alpha-aluminum(III) oxide in R-3c, iron interstitial, charge -1, spin 1/2, about C1 symmetry, nucleus: O with 4 Al at 1.87 to 1.98 Å, 2.53 Å from the atom with the most spin | hybrid DFT (HSE06) (remark: this charge is never the stable one) | principal ¹⁷O hyperfine value (smallest in size) -18.0 MHz | principal ¹⁷O hyperfine value (middle in size) -18.7 MHz | principal ¹⁷O hyperfine value (largest in size) -26.9 MHz | core-polarization part of the isotropic ¹⁷O hyperfine coupling 1.64 MHz
cassiterite (tin(IV) oxide), missing tin atom, charge -1, spin 1/2, about C1 symmetry, nucleus: O with 1 O at 1.31 Å and 1 Sn at 2.39 Å, part of the defect and with the most spin | r2SCAN on HSE06 geometries (remark: the state is in doubt) | quadrupole coupling eQVzz/h of ¹⁷O 16.0 MHz | net spin on the atom (in its Voronoi cell) 0.577 electrons
H<sub>3</sub>PO<sub>4</sub>-assisted hydrolysis of the Si–N bond in the silicon nitride cluster model Si(NHSiH<sub>3</sub>)F<sub>2</sub>-NHSiH<sub>3</sub> in aqueous solution, extra explicit waters: 3, etchant: 1 M, mechanism: associative | ωB97M-V/SMD//B3LYP-D4 (remark: this method missed its lab check; ωB97M-V's Si-N barriers are far below those from measured etch rates) | gas-phase electronic part of the Gibbs energy barrier at 25 °C 107.1 kJ/mol | continuum solvation part of the Gibbs energy barrier at 25 °C -41.1 kJ/mol | zero-point part of the Gibbs energy barrier at 25 °C 0.1 kJ/mol | thermal enthalpy part of the Gibbs energy barrier at 25 °C -0.1 kJ/mol | entropic (-TΔS) part of the Gibbs energy barrier at 25 °C -1.9 kJ/mol
Ir(CH<sub>2</sub>CHCH<sub>2</sub>)(CO)<sub>3</sub>* + O* → Ir(CH<sub>2</sub>CHCH)(CO)<sub>3</sub>* + OH* on Ir(111) | harmonic transition-state theory on optB88-vdW//rev-vdW-DF2 (remark: the same calculation in rev-vdW-DF2 missed its lab check on barriers; a bond is so stretched that an adsorbate may be little more than its pieces; a ligand is bound by another atom than usual) | log10 of the forward rate constant in s⁻¹ (200 °C, per site at unit coverages) -1.3 | log10 of the forward rate constant in s⁻¹ (300 °C, per site at unit coverages) 1.1 | log10 of the forward rate constant in s⁻¹ (400 °C, per site at unit coverages) 2.8
gallium sesquioxide (Ga<sub>2</sub>O<sub>3</sub>) in C2/m, β-Ga2O3 structure type with b < c < a and β = 104°, under (100) biaxial tension, equal in-plane strains, zero out-of-plane normal stress | DFT (r2SCAN) (remark: not checked against measurements; approximate; only a few wavevectors were tested) | true stress at the first instability (an elastic one) 13.9 GPa | engineering biaxial strain at the first instability 6.7 %
surface reaction CH<sub>3</sub>CH<sub>2</sub>CH<sub>2</sub>CH<sub>2</sub>_ads → CH<sub>3</sub>CH<sub>2</sub>CH<sub>2</sub>CH_ads + H_ads on single-crystal Mo(110) | rev-vdW-DF2 (remark: this method missed its lab check) | activation barrier from the adsorbed reactant 0.61 eV
one F atom replacing one O atom in a-InGaZnO<sub>4</sub> cooled at a rate of 270 K ps⁻¹, on a fourfold-coordinated O site with Zn (1.89, 1.95, 2.10 Å) and In (2.17 Å) neighbors in the pristine host | HISS (remark: a learned potential made the glass; not checked against measurements; one site in one model; includes a lasting rearrangement of the glass) | transition level below conduction band (+1/-1) 0.16 eV
near-interface oxygen vacancy in a-Al<sub>2</sub>O<sub>3</sub>/a-InGaZn<sub>4</sub>O<sub>7</sub>, 2.6 Å deep in the a-InGaZn<sub>4</sub>O<sub>7</sub> layer measured from interface 2, bonded to 3 In | hybrid DFT (HSE06) (remark: one site in one model; the glass itself may hold the carrier; not converged with the cell's size; a lower structure may be missing; this method missed its lab check) | transition level above valence band of amorphous InGaZn4O7 (+2/0) 2.39 eV | transition level below conduction band of amorphous InGaZn4O7 (+2/0) 0.08 eV | transition level above valence band of amorphous Al2O3 (+2/0) 2.56 eV | transition level below conduction band of amorphous Al2O3 (+2/0) 2.87 eV
CCHCHCHCC* + O* → CCHCCHCC* + OH* on Ru(10-15) | harmonic transition-state theory on r2SCAN+rVV10//rev-vdW-DF2 (remark: the same calculation in rev-vdW-DF2 missed its lab check on barriers; the barrier may be too low, as DFT didn't follow the whole path; the barrier may be far too high, as the path may not begin at the reactant's lowest pose) | log10 of the forward rate constant in s⁻¹ (200 °C, per site at unit coverages) -11.2 | log10 of the forward rate constant in s⁻¹ (300 °C, per site at unit coverages) -6.9 | log10 of the forward rate constant in s⁻¹ (400 °C, per site at unit coverages) -3.8 | log10 of the backward rate constant in s⁻¹ (300 °C, per site at unit coverages) -0.6
the gas-phase reaction Al(CH3)BrCl → Al(CH3)Br + Cl | a collision-limit estimate on ωB97M-V//PBE0-D3(BJ) with Lindemann falloff (remark: not checked against measurements) | log10 of an upper bound on the rate constant in s⁻¹ (300 °C, in 100 Pa of N2) -29.0
yttrium- and germanium-doped Pca2_1 Hf<sub>0.5</sub>Zr<sub>0.5</sub>O<sub>2</sub> with the two dopants on 6.25% and 3.12% of the cation sites respectively and 1.56% of the O sites vacant for charge compensation, stress-free, single Zr<sub>15</sub>Hf<sub>14</sub>Y<sub>2</sub>GeO<sub>63</sub> special quasirandom structure, lowest-barrier path found without constraints for polarization reversal in 32 formula units | DFT (r2SCAN) (remark: not checked against measurements) | switching barrier 30.7 meV per formula unit
hydroxylated m-HfO<sub>2</sub>(-111) slab with 2.3 singly coordinated and 2.3 bridge-bonded OH groups per nm² of surface, surface Hf atom (bonded to 6 O, and to O of the adsorbate; 1.7 Å below the adsorbate-free surface's top heavy atom) beside adsorbed atomic O, coverage = 0.76/nm2 | PBEsol ΔSCF on r2SCAN+rVV10 geometries (remark: its lab check passed, but had no case like this; less sure for a transition metal in a compound) | core-level Hf 4f7/2 binding-energy shift (relative to the substrate's own line) 0.05 eV
W-site Sn paired with a neighbouring S vacancy in free-standing ML 2H-WS<sub>2</sub> | hybrid DFT (HSE06) (remark: the spin is unsure; may be a broken-symmetry spin state; such sites, shapes and spins missed their lab check) | net spin moment (charge 0) 0.0 μB
Zn on In's site with added H near the interface of amorphous Al2O3 on bixbyite In2O3(001), 3.9 Å into the bixbyite In2O3 from interface 1 | hybrid DFT (HSE06) (remark: one site in one model; shallow levels aren't counted) | stable charge with the Fermi level at the VBM of bixbyite In2O3 2 e | stable charge with the Fermi level at the CBM of bixbyite In2O3 0.00 e
gaseous ZrI3, name: zirconium triiodide | binary-encounter-Bethe (BEB) theory on Hartree-Fock orbitals with an ωB97M-V threshold (remark: not checked against measurements; Hartree-Fock's electronic state may differ from DFT's) | peak total electron-impact ionization cross section 19.6 Å² | electron energy at the peak of the ionization cross section 55 eV
Si–N bond-breaking reaction between OH⁻ and a cluster mimicking silicon nitride (Si(NH<sub>2</sub>)<sub>3</sub>-NHSi(NH<sub>2</sub>)<sub>3</sub>) under aqueous conditions, extra explicit waters: 3, etchant: 1 M, mechanism: associative | ωB97M-V/SMD//B3LYP-D4 (remark: this method missed its lab check) | electronic energy of the third intermediate relative to the separated reactants (adduct) -17.9 kJ/mol | electronic energy of the fourth transition state relative to the separated reactants (Si-N breaks and 2 H transfers) -6.4 kJ/mol | electronic energy of the product complex relative to the separated reactants -96.1 kJ/mol
amorphous oxide with a metal composition of In:Ga:Zn = 5:1:3, O atom (bonded to 1 In and 3 Zn; 2.66 Å from the defect) at interstitial H (charge +1; as a hydroxyl; nearest metals Zn at 2.3 Å, In at 2.6 Å, In at 2.7 Å, In at 2.7 Å and Zn at 3.0 Å) | HSE06 on r2SCAN geometries (remark: such values missed their lab check; a learned potential made the glass) | quadrupole coupling C_Q of ¹⁷O -2.55 MHz
vacancy-compensated Lu-doped Pca2₁ ZrO<sub>2</sub>, Lu on 18.8% of cation sites and vacancies on 4.69% of O sites, no applied stress, one SQS realization with cell contents Zr<sub>26</sub>Lu<sub>6</sub>O<sub>61</sub> | r2SCAN+rVV10 (remark: the polar phase is strongly distorted) | mean static permittivity (at fixed strain) 27.9 | static permittivity along the long axis a (at fixed strain) 23.6 | static permittivity along b (at fixed strain) 25.7 | static permittivity along the polar axis c (at fixed strain) 34.5
single Ta adatom on 4H-SiC(0001), with one H on each top Si atom, any adsorbate–surface reaction included | DFT (PBEsol) (remark: the same calculation in r2SCAN+rVV10 missed its lab check; it reacts with the surface, and a lower structure may well be missing) | binding energy against the free atom (positive if bound) 4.57 eV
diamond cubic Si in Fd-3m, Sb on Si's site next to interstitial N, charge +1, Cs symmetry | RPBE at r2SCAN's lattice | mean distance from N to 3 Si neighbours (for the defect's N, 64-site cell, one k-point) 1.751 Å
the aqueous cleavage of the Si-Si bond of Si(OH)3-SiH3 (a cluster model of silicon) by water, 2 further explicit waters, in pure water, associative path | ωB97M-V/SMD//B3LYP-D4 (remark: this method missed its lab check) | gas-phase electronic part of the Gibbs energy barrier at 25 °C 26.1 kJ/mol | continuum solvation part of the Gibbs energy barrier at 25 °C 7.2 kJ/mol | zero-point part of the Gibbs energy barrier at 25 °C 12.3 kJ/mol | thermal enthalpy part of the Gibbs energy barrier at 25 °C -7.3 kJ/mol | entropic (-TΔS) part of the Gibbs energy barrier at 25 °C 57.5 kJ/mol
surface reaction CH<sub>3</sub>OH_ads → CH<sub>3</sub>O_ads + H_ads on single-crystal Ni(111) | harmonic transition-state theory on RPBE//rev-vdW-DF2 | log10 of the forward rate constant in s⁻¹ (200 °C) 3.8 | log10 of the forward rate constant in s⁻¹ (300 °C) 5.4 | log10 of the forward rate constant in s⁻¹ (400 °C) 6.6 | log10 of the backward rate constant in s⁻¹ (300 °C, per site at unit coverages) 3.0 | log10 of the reaction probability per collision from the gas (300 °C) -10.9
TlAuLi<sub>2</sub> in F-43m, geometry optimized at the r²SCAN level | hybrid DFT (HSE06) (remark: the lattice has imaginary phonons at 295 K in one or more functionals) | product ρλ of resistivity and mean free path (constant mean free path) 10.5 ×10⁻¹⁶ Ω m²
Ru(cyclo[CH2CHCHCHCHCH])(CO)3 adsorbed on Ru/Si-terminated CsCl-type RuSi(110) | rev-vdW-DF2 (remark: this method missed its lab check) | formation energy (against Ru(s), CH4(g), H2O(g) and H2(g)) 10.43 eV